{"compound": "CdSiSbAs", "space_group": "I2₁2₁2₁", "method": "DFT-LDA", "energy relative to the composition-weighted average of CdSiAs₂ and CdSiSb₂ in their I4̄2d forms [meV atom⁻¹]": 24.49}